Compound	Case	Functional	Remark	ΔE_rel at q = +1, initial geometry q = 0 [eV]	Mean number of phonons emitted (Huang–Rhys factor) on relaxing in charge state +1 from the charge 0 geometry	Effective phonon energy ħΩ in charge state +1, along the +1/0 configuration coordinate [meV]	ΔE_rel at q = 0, initial geometry q = +1 [eV]	Mean number of phonons emitted (Huang–Rhys factor) on relaxing in charge state 0 from the charge +1 geometry	Effective phonon energy ħΩ in charge state 0, along the +1/0 configuration coordinate [meV]
GaN	complex formed by hydrogen in an interstitial position and a substitutional silicon impurity at the gallium site, net magnetization 1 μB (q = +1), 0 μB (q = 0)	HSE06	one charge is never the lowest (negative U); the pair isn't bound at some charges; such values missed their lab check	1.09	21	48	1.28	20	63